Q: What does LDA give for Ge2SSe (P4/mmm)?
A: The cell length a is 3.833 Å, the c lattice constant is 5.416 Å, the D_calc is 5.347 g cm⁻³ and the average nearest-neighbour interatomic distance is 2.708 Å.